[HSE06] hexagonal Ba7SiO4(BO3)3Br (P63mc): calculated energy gap = 6.02 eV
[r2SCAN] tetragonal Ti2CuZn (P4/mmm): occupation n_3d per Ti atom = 3.1, band center ε_3d − EF of occupied Ti states = -1.66 eV, occupation n_3d per Cu atom = 9.6, band center ε_3d − EF of occupied Cu states = -3.57 eV, occupation n_3d per Zn atom = 9.9, band center ε_3d − EF of occupied Zn states = -7.33 eV
[r2SCAN] orthorhombic Y3GaSi (Cmmm): occupation n_3p per Si atom = 3.1, band center ε_3p − EF of occupied Si states = -2.57 eV
[r2SCAN shifted to the HSE06 gap] LiLaTiO4 (P4/nmm): refractive index for 589 nm light polarised normal to the c axis = 2.10, nc(589 nm) = 2.12